Simulation summary

HSE06 run on orthorhombic Ca2Zn4Ga3Al [C222, orthorhombic] finished: electronic density of states near the Fermi level (within about 0.4 eV) = 0.296 states/eV per atom
HSE12s run on hexagonal Zr3GeN2 [P6_3/mmc, hexagonal], Hf_Zr defect (3-fold site), 1/18 substitution finished: electronic density of states near the Fermi level (within about 0.4 eV) = 0.289 states/eV per atom
HLE17 run on monoclinic LiBa2Fe2N3 [C2/c, monoclinic], O_N defect (6-fold site), 1/12 substitution (remark: doubtful) finished: electronic density of states near the Fermi level (within about 0.4 eV) = 0.238 states/eV per atom, spin polarization near the Fermi level = 11.56 %, net magnetic moment of the simulation cell (spin only) = 0.995 Bohr magnetons, largest local magnetic moment (spin contribution) = 2.750 Bohr magnetons
optB88-vdW run on tetragonal TiAu8 [I4/mmm, tetragonal] finished: electronic density of states near the Fermi level (within about 0.4 eV) = 0.723 states/eV per atom
r2SCAN run on tetragonal Mg3TiCo2Rh2 [P-4m2, tetragonal] finished: electronic density of states near the Fermi level (within about 0.4 eV) = 0.611 states/eV per atom, enthalpy of mixing ΔH_mix from the P4/mmm end members Mg3TiRh4 and Mg3TiCo4 = 8.685 meV per atom
HSE06 run on orthorhombic NiCo2Ge2 [Pmma, orthorhombic], As_Ge defect (9-fold site), 1/12 substitution finished: electronic density of states near the Fermi level (within about 0.4 eV) = 0.373 states/eV per atom
r2SCAN run on trigonal Ba3Hf2VO9 [P-3m1, trigonal], Hf_i[0] defect, 30 atoms/cell (remark: doubtful) finished: electronic density of states near the Fermi level (within about 0.4 eV) = 0.146 states/eV per atom
AM05 run on monoclinic Pt4Ni4Ge5Si3 [Cm, monoclinic], Fe_Ni defect (next to 3 Ge and 3 Si), 1/8 substitution finished: electronic density of states near the Fermi level (within about 0.4 eV) = 0.329 states/eV per atom
r2SCAN run on monoclinic MnRh2TeO8 [P2/m, monoclinic], Va_O[0] defect (next to 1 Mn, 1 Rh and 1 Te), 24 atoms/cell finished: electronic density of states near the Fermi level (within about 0.4 eV) = 0.299 states/eV per atom, spin polarization near the Fermi level = 37.10 %, net magnetic moment of the simulation cell (spin only) = 6.184 Bohr magnetons, largest local magnetic moment (spin contribution) = 3.289 Bohr magnetons
r2SCAN+rVV10 run on orthorhombic ZrNiSi [Imm2, orthorhombic] finished: electronic density of states near the Fermi level (within about 0.4 eV) = 0.544 states/eV per atom
HSE06 run on orthorhombic TaRuSi [Pnma, orthorhombic], Ru_Ta[0] defect, 24 atoms/cell finished: electronic density of states near the Fermi level (within about 0.4 eV) = 0.369 states/eV per atom
LDA run on tetragonal Ti4CrGa3 [I4/mmm, tetragonal] finished: electronic density of states near the Fermi level (within about 0.4 eV) = 0.848 states/eV per atom
PBEsol run on hexagonal Sc6NiGa2 [P-62m, hexagonal], Ni_Sc[0] defect (13-fold site), 27 atoms/cell finished: electronic density of states near the Fermi level (within about 0.4 eV) = 1.198 states/eV per atom, spin polarization near the Fermi level = 2.47 %, largest local magnetic moment (spin contribution) = 0.123 Bohr magnetons
r2SCAN run on tetragonal Zr2Ir2CoNiAl2 [P-4m2, tetragonal], Ag_Ni defect, 1/4 substitution finished: electronic density of states near the Fermi level (within about 0.4 eV) = 0.431 states/eV per atom, spin polarization near the Fermi level = 35.09 %, largest local magnetic moment (spin contribution) = 1.511 Bohr magnetons
LDA run on hexagonal Ti4AuZnC2 [P-6m2, hexagonal], Sn_Zn defect, 1/4 substitution finished: electronic density of states near the Fermi level (within about 0.4 eV) = 0.688 states/eV per atom
HSE06 run on trigonal Y3PdZn3Si2 [P31m, trigonal], Va_Y[0] defect, 27 atoms/cell finished: electronic density of states near the Fermi level (within about 0.4 eV) = 0.349 states/eV per atom
HLE17 run on orthorhombic Rh3P2 [C222, orthorhombic], Bi_P defect, 1/12 substitution finished: electronic density of states near the Fermi level (within about 0.4 eV) = 0.417 states/eV per atom
MS-B86bl run on orthorhombic Mg5LaY2 [Fmmm, orthorhombic] finished: electronic density of states near the Fermi level (within about 0.4 eV) = 0.746 states/eV per atom
r2SCAN+D3(BJ)-ATM run on Pd9Au2Zn [P4/mmm] finished: electronic density of states near the Fermi level (within about 0.4 eV) = 0.995 states/eV per atom
optPBE-vdW run on tetragonal Sc4CoAl3 [P4/mmm, tetragonal] finished: electronic density of states near the Fermi level (within about 0.4 eV) = 0.529 states/eV per atom, spin polarization near the Fermi level = 7.49 %, largest local magnetic moment (spin contribution) = 0.920 Bohr magnetons
PBEsol run on trigonal Sc2C [P-3m1, trigonal], Nb_Sc defect, 1/18 substitution finished: electronic density of states near the Fermi level (within about 0.4 eV) = 0.843 states/eV per atom
r2SCAN run on Nb3Mn5Co3Al [P3m1], neutral Nb vacancy (next to 3 Al, 6 Co, 6 Mn and 1 Nb), 36-atom cell (remark: doubtful) finished: electronic density of states near the Fermi level (within about 0.4 eV) = 0.921 states/eV per atom, spin polarization near the Fermi level = -9.45 %, net magnetic moment of the simulation cell (spin only) = 8.061 Bohr magnetons, largest local magnetic moment (spin contribution) = 2.709 Bohr magnetons
r2SCAN run on orthorhombic Sr5Pd2Sn [Fmmm, orthorhombic], Pb_Sn defect, 1/4 substitution finished: electronic density of states near the Fermi level (within about 0.4 eV) = 0.559 states/eV per atom
HISS run on monoclinic Pd7InSb2As2 [C2/m, monoclinic], Sb_i[0] defect, 48 atoms/cell finished: electronic density of states near the Fermi level (within about 0.4 eV) = 0.263 states/eV per atom